Simulation summary

1. (01-18) rhombohedral CuAu4 surface in R-3m, rhombohedral: r²SCAN electron work function 5.1 eV
2. (210) cubic Nb6GaSn surface in Pm-3, cubic: r²SCAN electron work function 4.2 eV
3. (11-22) hexagonal Ti5Sn3O surface in P6_3/mcm, hexagonal: r²SCAN electron work function 4.0 eV
4. (001) monoclinic Ti8C2N3 surface in C2/m, monoclinic: r²SCAN electron work function 4.8 eV
5. (01-12) trigonal Mg5NbRh6 surface in P-3m1, trigonal: r²SCAN electron work function 4.0 eV
6. (110) tetragonal Mg2Au3 surface in I4/mmm, tetragonal: r²SCAN electron work function 4.3 eV
7. (211) tetragonal Lu2Pd2Sn surface in P4/mbm, tetragonal: r²SCAN electron work function 3.8 eV
8. (11-20) trigonal Y3Zn2Al surface in P-3m1, trigonal: r2SCAN+rVV10 electron work function 3.7 eV
9. (100) tetragonal Sc3TaRu4 surface in I4/mmm, tetragonal: r²SCAN electron work function 4.1 eV
10. (113) triclinic Pt2Cu13 surface in P-1, triclinic: r²SCAN electron work function 4.9 eV
11. Sc3Ir5Si2 in P4/mbm, (111) surface: r²SCAN electron work function 4.2 eV
12. ScZr3N4 in Cmmm, (201) surface: r²SCAN electron work function 2.0 eV
13. BaCuSb2 in Cmcm, (111) surface: r2SCAN+rVV10 electron work function 3.5 eV
14. (10-10) hexagonal ThCd3 surface in P6_3/mmc, hexagonal: r²SCAN electron work function 3.9 eV
15. (11-3) monoclinic UCo3Si2 surface in C2/m, monoclinic: r2SCAN+rVV10 electron work function 4.3 eV
16. (110) cubic PtSi2 surface in Fm-3m, cubic: r²SCAN electron work function 4.8 eV
17. K3Au5In in Imma, (011) surface: r²SCAN electron work function 3.1 eV
18. (11-2) monoclinic Ag3Au7 surface in C2/m, monoclinic: r²SCAN electron work function 4.9 eV
19. (011) orthorhombic LaNbN2 surface in Pnma, orthorhombic: r²SCAN electron work function 1.9 eV
20. BaPdBi in Pnma, (210) surface: GGA-PBEsol electron work function 3.3 eV
21. (11-22) hcp Hf surface: r²SCAN electron work function 3.7 eV [experiment: Hf (P63/mmc): work function = 3.53 eV (Richardson plot, bulk metal, thermionic emission)]
22. (2-11) triclinic La5Te7 surface in P-1, triclinic: r2SCAN+rVV10 electron work function 3.5 eV
23. (110) Cr3Si-type Mo3Si surface: r²SCAN electron work function 4.6 eV
24. (312) orthorhombic CuAsTe surface in Pnma, orthorhombic: r2SCAN+rVV10 electron work function 5.1 eV